Compound; Case; Functional; Remark; Result
Ru(0001), with a full layer of H in fcc hollows; "surface Ru atom (bonded to 2 H and 9 Ru, and to 2 C of the adsorbate; 0.2 Å above the adsorbate-free surface's top heavy atom) beside reacted C2H2 (turned into C2H3 (with H from the slab, on Ru)), coverage 0.99 per nm²"; r²SCAN ΔSCF on r²SCAN+rVV10 geometries; other products may be lower; "core-level Ru 3d5/2 binding energy (from the Fermi level, calibrated to one measured line) 279.99 eV; core-level Ru 3d5/2 binding-energy shift (relative to the substrate's own line) -0.01 eV; initial-state part of the Ru 3d5/2 shift (relative to the substrate's own line) -0.03 eV; final-state (screening) part of the Ru 3d5/2 shift (relative to the substrate's own line) 0.02 eV"
hydrogen impurity at a Σ13 (431)/[-111] symmetric tilt grain boundary in face-centered cubic copper; interstitial site, solute coverage 1.02 atoms/nm²; LAK + Landauer transport; "the same calculation in r2SCAN missed its lab check on pure metals' clean boundaries; may not be converged"; "specific resistance added to the clean boundary's 0.027 fΩ m²; specific resistance 0.174 fΩ m²; mean electron reflection probability 16.7 %; Landauer conductance per area 0.9612 ×10¹⁵ S/m²"
Cl-loss channel forming ZrCl3(NH3)⁻ in DEA to gaseous ZrCl4(NH3); -; ωB97M-V//ωB97X-D3(BJ); not checked against measurements; thermochemical threshold energy at 0 K 3.80 eV
gas-phase reaction Nb(N(CH3)2)5 → Nb(CH3NCH2)(N(CH3)2)3 + HN(CH3)2; -; transition-state theory on r²SCAN-D4//PBE0-D3(BJ) with Lindemann falloff; the same calculation in ωB97M-V missed its lab check on main-group rates; log10 of the rate constant in s⁻¹ (300 °C, in 100 Pa of N2) 2.3